Relaxed structures from a DFT study of one impact of a neutral 25 eV Ar atom on Mo(110), with half a layer of O in threefold hollows (2×1); incident along the normal, aimed at a point 0.1 Å from the highest atom, on a line that passes 0.10 Å from O 1.1 Å above the top and 1.65 Å from Mo at the top

They can include metastable forms, forms that only their symmetry keeps from distorting, and reference structures, such as a clean host or a free molecule. Many lattices were held, and may come from another functional. Learned potentials proposed many of the starting structures, and made any amorphous part.

A slab after an impact (130 Mo and 13 O atoms), relaxed in r2SCAN with the first 26 atoms held:
143
Lattice="-9.076 10.2683 0 -6.3532 -12.8354 0 0 0 24" pbc="T T F"
Mo -9.076 -8.985 2
Mo -6.353 -8.985 2
Mo -9.984 -6.418 2
Mo -7.261 -6.418 2
Mo -4.538 -6.418 2
Mo -13.614 -3.851 2
Mo -10.891 -3.851 2
Mo -8.168 -3.851 2
Mo -5.446 -3.851 2
Mo -2.723 -3.851 2
Mo -14.522 -1.284 2
Mo -11.799 -1.284 2
Mo -9.076 -1.284 2
Mo -6.353 -1.284 2
Mo -3.63 -1.284 2
Mo -0.908 -1.284 2
Mo -12.706 1.284 2
Mo -9.984 1.284 2
Mo -7.261 1.283 2
Mo -4.538 1.283 2
Mo -1.815 1.283 2
Mo -10.891 3.851 2
Mo -8.168 3.851 2
Mo -5.446 3.851 2
Mo -9.076 6.418 2
Mo -6.353 6.418 2
Mo -7.262 -10.265 4.121
Mo -8.167 -7.705 4.123
Mo -5.444 -7.701 4.121
Mo -11.793 -5.139 4.119
Mo -9.074 -5.136 4.115
Mo -6.353 -5.14 4.121
Mo -3.629 -5.13 4.121
Mo -12.702 -2.57 4.119
Mo -9.98 -2.565 4.115
Mo -7.256 -2.572 4.124
Mo -4.539 -2.569 4.116
Mo -1.815 -2.568 4.12
Mo -13.616 -0.003 4.122
Mo -10.887 0.002 4.113
Mo -8.164 -0.002 4.121
Mo -5.443 -0.001 4.12
Mo -2.721 -0.003 4.129
Mo -0.002 0.002 4.111
Mo -11.801 2.565 4.114
Mo -9.073 2.566 4.119
Mo -6.35 2.567 4.119
Mo -3.628 2.563 4.125
Mo -9.981 5.128 4.121
Mo -7.259 5.137 4.115
Mo -4.533 5.129 4.12
Mo -8.17 7.703 4.117
Mo -13.619 -3.838 6.348
Mo -9.081 -8.99 6.372
Mo -6.365 -8.985 6.375
Mo -9.981 -6.431 6.372
Mo -7.265 -6.407 6.367
Mo -4.54 -6.434 6.366
Mo -10.885 -3.866 6.358
Mo -5.44 -3.858 6.378
Mo -2.735 -3.85 6.354
Mo -8.173 -3.843 6.362
Mo -14.529 -1.274 6.354
Mo -11.801 -1.288 6.363
Mo -9.082 -1.279 6.362
Mo -6.35 -1.291 6.36
Mo -3.634 -1.277 6.373
Mo -0.908 -1.294 6.386
Mo -12.7 1.282 6.36
Mo -9.988 1.293 6.361
Mo -7.257 1.269 6.37
Mo -4.539 1.292 6.377
Mo -1.818 1.271 6.37
Mo -8.164 3.838 6.367
Mo -10.897 3.865 6.359
Mo -5.451 3.857 6.372
Mo -9.072 6.412 6.367
Mo -6.359 6.424 6.36
Mo -12.705 -2.56 8.55
Mo -7.292 -10.238 8.623
Mo -8.188 -7.69 8.645
Mo -5.461 -7.678 8.588
Mo -11.818 -5.105 8.581
Mo -9.088 -5.121 8.635
Mo -6.375 -5.123 8.592
Mo -3.624 -5.129 8.637
Mo -9.983 -2.554 8.627
Mo -4.561 -2.562 8.622
Mo -1.813 -2.558 8.616
Mo -7.276 -2.547 8.582
Mo -13.641 0.01 8.605
Mo -10.896 0.006 8.63
Mo -8.176 0.015 8.586
Mo -5.457 0.004 8.649
Mo -2.747 0.016 8.622
Mo -0.018 0.003 8.633
Mo -11.82 2.565 8.638
Mo -9.098 2.573 8.576
Mo -6.366 2.581 8.644
Mo -3.653 2.582 8.615
Mo -9.999 5.121 8.571
Mo -7.268 5.14 8.629
Mo -4.572 5.159 8.61
Mo -8.157 7.684 8.613
Mo -5.553 -3.747 10.745
Mo -14.468 -1.295 10.725
Mo -9.189 -8.958 10.803
Mo -6.347 -9.012 10.817
Mo -4.645 -6.377 10.798
Mo -10.122 -6.337 10.783
Mo -8.135 -3.878 10.85
Mo -2.7 -3.935 10.835
Mo -13.622 -3.82 10.795
Mo -11.012 -3.765 10.779
Mo -9.056 -1.327 10.837
Mo -0.915 -1.298 10.75
Mo -11.875 -1.232 10.77
Mo -6.424 -1.192 10.797
Mo -9.961 1.243 10.845
Mo -4.582 1.306 10.833
Mo -12.78 1.391 10.773
Mo -7.373 1.354 10.784
Mo -10.847 3.81 10.847
Mo -8.271 3.91 10.765
Mo -9.174 6.421 10.801
Mo -7.234 -6.465 10.854
Mo -3.594 -1.308 10.894
Mo -1.901 1.312 10.857
Mo -5.454 3.868 10.888
Mo -6.284 6.437 10.853
O -6.692 -10.675 11.957
O -7.787 -8.102 11.967
O -8.693 -5.525 11.953
O -3.245 -5.549 11.974
O -4.096 -2.994 11.963
O -9.564 -2.945 11.969
O -10.482 -0.375 11.972
O -2.14 -0.37 12.019
O -5.028 -0.331 11.988
O -11.359 2.199 11.987
O -5.973 2.248 11.992
O -6.939 4.914 11.98
O -8.557 7.945 11.955
